When nitrogen substituting for oxygen in amorphous indium gallium zinc oxide (In:Ga:Zn = 2:1:3) (on a host O site, original nearest neighbours Zn (1.85 Å), Zn (2.10 Å) and In (2.15 Å)) is calculated with DD-PBE0 (remark: a learned potential made the glass; not checked against measurements, and a related check on crystals missed; one site in one model), the (+/-) transition level below the conduction band is 0.84 eV and the (+/-) transition level above the valence band is 1.96 eV.